Calculated properties

the orthorhombic BiNbTe4(110) surface (Imma, orthorhombic) (slab thickness = 5.7 Å) was studied in hybrid DFT (HSE06), where its ionization potential equals 4.87 eV.
Within DFT (PBEsol), the (010) surface of Si2As2O (Cmc21) (12.6 Å film) is found to have a surface energy σ of 0.66 J/m^2.
trigonal CHf4N5Nb2 (P-3m1, trigonal) was studied in MACE-MPA-0 (machine-learned potential), where its second-order elastic constant C44 equals 142.5 GPa and its Poisson's ratio (Voigt–Reuss–Hill average) equals 0.260.
The (010) surface of Au2O3 (Fdd2) (6.4 Å film) was studied in DFT (r2SCAN), where its mean nearest-neighbour (NN) spacing equals 1.971 angstrom, its slab thickness d between the centres of the outermost atoms equals 5.209 angstrom and its closest atom–atom distance equals 1.945 angstrom.
Within DFT (r2SCAN), t-tellurium is found to have a calculated widest gap in the density of states around EF of 0.542 eV and a calculated energy gap between occupied and unoccupied states of 0.542 eV. Experimentally, it has a band gap of 0.32 eV (298 K).
Within r2SCAN+rVV10, the orthorhombic ordered Sc0.8In0.2N(010) surface (Immm, orthorhombic) (slab thickness = 9.0 Å) (remark: doubtful: it includes the strain energy of another functional's geometry) is found to have a surface energy σ of 1.48 J/m^2.
Within DFT (PBEsol), the rhombohedral AlAsGaN(11-20) surface (R3m, rhombohedral) (slab thickness = 5.3 Å) is found to have an electron affinity χ of 4.33 eV.
Within PET-OMat-S (machine-learned potential), orthorhombic ordered HfSi0.5Ge0.5 (Pmmm, orthorhombic) is found to have a V/N of 18.4 A^3/atom.
A (11-20) film of AlBN2 (about 7 Å thick ({110} on the underlying cubic axes), with Sb for the outermost Al) was studied in DFT (LDA), where its electron affinity χ equals 3.06 eV.
Within DFT (PBE), trigonal ordered HfS0.5SeTe0.5 (P3m1, trigonal) ((0001) biaxial strain ε∥ = +1.2%, ordered-cell indexing) is found to have a D(E) averaged from about 0.4 eV below to about 0.4 eV above EF of 0.159 states/eV per atom.
Within DFT (PBEsol), hexagonal CoRh (P-6m2, hexagonal) is found to have a D(E) averaged from about 0.2 eV below to about 0.2 eV above EF of 1.146 states/eV per atom, an average Fermi velocity of 3.474 10⁵ m/s, a spin polarization near EF of -15.98 % and a largest atomic spin magnetic moment of 1.970 μB.
Within MACE-MPA-0 (machine-learned potential), a neutral vacancy on the O sublattice (site 3 of 4) in orthorhombic IrO8Ru2Ti (Cmm2, orthorhombic) (24-site supercell, all Δμ = 0 relative to the elemental phases) is found to have an energy of formation of 3.53 eV.
the 2H-silicon carbide(11-20) surface (film thickness: 4.6 Å, termination: H) was studied in MACE-MPA-0 (machine-learned potential), where its surface energy γ relative to the bulk crystal and gas-phase H2 equals -0.440 J/m^2.
A 2D sheet of orthorhombic BNO2 (Pmm2, orthorhombic) (layer count 3) was studied in PBE+D4 (remark: doubtful), where its work function φ equals 7.56 eV.
A neutral native Sn interstitial in orthorhombic SSeSn (Imma, orthorhombic) (24-site supercell, all Δμ = 0 relative to the elemental phases) was studied in DFT (PBEsol), where its energy of formation equals -0.06 eV.
the tetragonal B2CoFe(100) surface (I-4m2, tetragonal) (slab thickness = 5.8 Å) was studied in DFT (PBEsol), where its surface energy σ equals 3.58 J/m^2.
A neutral vacancy on the Y sublattice in rhombohedral Al3N5Y2 (R-3m, rhombohedral) (calculated in a cell of 40 atoms) was studied in DFT (PBEsol) (remark: doubtful: the moment doesn't fit the electron count, so bands are partly filled on this k-mesh), where its total spin magnetic moment of the cell equals 1.485 μB and its largest atomic spin magnetic moment equals 0.119 μB.
Within DFT (PBE), the trigonal ordered Mg0.25Hg0.25Zn0.5O(11-20) surface (P3m1, trigonal) (slab thickness = 8.4 Å) is found to have an electron affinity χ of 4.88 eV.
Within vdW-DF, the (010) surface of AgBiS (Pnma) (8.8 Å film) (remark: doubtful: it includes the strain energy of another functional's geometry) is found to have a surface energy σ of 0.36 J/m^2.
Within PBE+D3, the orthorhombic Al2Cu(010) surface (Cmcm, orthorhombic) (slab thickness = 5.8 Å) is found to have a D(E) averaged from about 0.2 eV below to about 0.2 eV above EF of 0.479 states/eV per atom.
trigonal Al2Co (P-3m1, trigonal) was studied in DFT (PBEsol), where its V/N equals 13.3 A^3/atom.
A neutral vacancy on the Al sublattice (site 3 of 4) in triclinic Al4In2NP5 (P1, triclinic) (24-site supercell, all Δμ = 0 relative to the elemental phases) was studied in DFT (PBEsol) (remark: doubtful), where its energy of formation equals 2.72 eV.
Within HSEsol, substitutional Mn on the Bi site in a sheet of BiSbTe3 (1 of 4 replaced) is found to have a calculated widest gap in the density of states around EF of 0.887 eV, a calculated energy gap between occupied and unoccupied states of 0.059 eV, a total spin magnetic moment of the cell of 4 μB and a largest atomic spin magnetic moment of 4.197 μB.
the orthorhombic AlAsNi2(010) surface (Pmc21, orthorhombic) (slab thickness = 11.1 Å) was studied in DFT (PBE), where its D(E) averaged from about 0.2 eV below to about 0.2 eV above EF equals 0.517 states/eV per atom.